With HSE06 on r2SCAN geometries, we obtain for an O atom (bonded to 2 Ga and 2 Zn at 1.85 to 2.23 Å) in a-InGaZnO₄ (low density, 5.24 g/cc) (defect-free quenched configuration #7) (remark: such values missed their lab check; a learned potential made the glass) a ¹⁷O C_Q of 3.20 MHz.